We ran r2SCAN meta-GGA on the (001) face of triclinic Ba6Mo5O20(AsO4) in P-1, No. 2 and found that its non-dissociative CH4 adsorption energy E_ads with the chosen functional is -0.14 eV.